{"formula": "BaSe4SrTi", "sg": "#11", "xc": "HSE06", "formation enthalpy [eV per atom]": -1.86}
{"formula": "Sr2RhAl", "sg": "R3m", "xc": "HSE06", "remark": "doubtful: it includes the strain energy of another functional's geometry", "formation enthalpy [eV per atom]": -0.51}
{"formula": "Hf4Nb3", "sg": "#139", "xc": "HSE06", "formation enthalpy [eV per atom]": 0.19}
{"formula": "Al2Na2SSe2Te", "sg": "#5", "xc": "PBEsol", "formation enthalpy [eV per atom]": -0.96}
{"formula": "CaPbTe2", "sg": "#166", "xc": "r2SCAN", "formation enthalpy [eV per atom]": -1.20}
{"formula": "GaHfPt2", "sg": "#194", "xc": "r²SCAN+SOC", "formation enthalpy [eV per atom]": -1.06}
{"formula": "Z phase (CrNTa)", "xc": "PET-OMat-S (machine-learned potential)", "formation enthalpy [eV per atom]": -0.78}
{"formula": "C3Ta2Zr", "sg": "#71", "xc": "TM", "formation enthalpy [eV per atom]": -0.82}
{"formula": "Al6As3GaP4", "sg": "#160", "xc": "SevenNet-l3i5 (machine-learned potential)", "formation enthalpy [eV per atom]": -0.56}
{"formula": "Al2In2P3Sb", "sg": "#38", "xc": "PET-OMat-S (machine-learned potential)", "formation enthalpy [eV per atom]": -0.29}
{"formula": "Al3As2InN2", "sg": "#156", "xc": "r²SCAN+SOC", "formation enthalpy [eV per atom]": -0.50}
{"formula": "AlAs2GaIn3Sb3", "sg": "#8", "xc": "MACE-MPA-0+D3(BJ) (machine-learned potential)", "formation enthalpy [eV per atom]": -0.12}
{"formula": "BaNiSe3", "sg": "#194", "xc": "r2SCAN", "formation enthalpy [eV per atom]": -1.02}
{"formula": "HfGa2Al", "sg": "I4/mmm", "xc": "WC", "formation enthalpy [eV per atom]": -0.38}
{"formula": "ZrHfAlC", "sg": "P-3m1", "xc": "HSE06", "formation enthalpy [eV per atom]": -0.80}
{"formula": "H8MgSrZn2", "sg": "#65", "xc": "mBEEF", "remark": "doubtful: it includes the strain energy of another functional's geometry", "formation enthalpy [eV per atom]": -0.01}
{"formula": "GaNaO4Sn", "sg": "#82", "xc": "LDA", "remark": "doubtful: it relaxed to a cell whose proportions differ from the given one's by over 8%", "formation enthalpy [eV per atom]": -1.87}
{"formula": "K2NaLiZn2O4", "sg": "Cm", "xc": "r2SCAN", "formation enthalpy [eV per atom]": -1.56}
{"formula": "TiOsCoGa", "sg": "F-43m", "xc": "LDA", "formation enthalpy [eV per atom]": -0.50}
{"formula": "I6Mg2V", "sg": "#162", "xc": "vdW-DF2", "formation enthalpy [eV per atom]": -1.19}
{"formula": "ordered Sc0.5In0.5N", "sg": "#115", "xc": "PBEsol", "formation enthalpy [eV per atom]": -0.88}
{"formula": "Ga3BNP3", "sg": "Cm", "xc": "MACE-MPA-0 (machine-learned potential)", "formation enthalpy [eV per atom]": -0.18}
{"formula": "CrMoNi8", "sg": "#83", "xc": "PET-OMat-S (machine-learned potential)", "formation enthalpy [eV per atom]": -0.06}
{"formula": "GaHfPt", "sg": "#187", "xc": "r2SCAN", "formation enthalpy [eV per atom]": -0.92}